Simulation summary

| Crystal | Symmetry | experiment | Functional | Result |
|---|---|---|---|---|
| trigonal Gd2AuON | P3m1 | - | r2SCAN | calculated density 9.40 g/cm³; cohesive energy Ec 5.83 eV/atom |
| monoclinic GeCl4 | P2_1/c | - | r²SCAN+rVV10 | calculated density 2.53 g/cm³; decomposition energy (negative if stable) -336 meV atom⁻¹; cohesive energy Ec 3.02 eV/atom |
| tetragonal Rb2BaSnTe4 | I-42m | - | r²SCAN+rVV10 | calculated density 4.98 g/cm³; decomposition energy (negative if stable) 12 meV atom⁻¹; cohesive energy Ec 3.32 eV/atom |
| monoclinic Pb2HgO2I2 | C2/m | - | r2SCAN | calculated density 8.00 g/cm³; decomposition energy (negative if stable) -19 meV atom⁻¹; cohesive energy Ec 2.93 eV/atom |
| orthorhombic PbZn2O4 | Cmmm | - | r2SCAN | calculated density 7.77 g/cm³; decomposition energy (negative if stable) 220 meV atom⁻¹; cohesive energy Ec 3.58 eV/atom |
| TiWNi2B2 | Pmn21 | - | r2SCAN | calculated density 10.06 g/cm³; decomposition energy (negative if stable) 35 meV atom⁻¹; cohesive energy Ec 6.31 eV/atom; D(EF) 0.16 per eV per atom |
| beta-Ni(OH)2 | - | density 3.946 g/cm³ (β) | r²SCAN+rVV10 | calculated density 4.11 g/cm³; decomposition energy (negative if stable) 7 meV atom⁻¹; cohesive energy Ec 4.18 eV/atom |
| CsK2TaS4 | Cmc21 | - | r2SCAN | calculated density 3.35 g/cm³; decomposition energy (negative if stable) 28 meV atom⁻¹; cohesive energy Ec 4.25 eV/atom |
| CaTi2O5 | C2/m | - | PBEsol | calculated density 4.00 g/cm³ |
| Rb2KInCl6 | Fm-3m | - | r²SCAN+rVV10 | calculated density 2.85 g/cm³; decomposition energy (negative if stable) 46 meV atom⁻¹; cohesive energy Ec 3.29 eV/atom |
| triclinic CuMn7O12 | P1 | - | r2SCAN | calculated density 5.37 g/cm³; decomposition energy (negative if stable) 27 meV atom⁻¹; D(EF) 0.20 per eV per atom |
| cubic Li2MgV3O8 | P4_332 | - | r2SCAN | calculated density 3.76 g/cm³; decomposition energy (negative if stable) 58 meV atom⁻¹; cohesive energy Ec 5.59 eV/atom |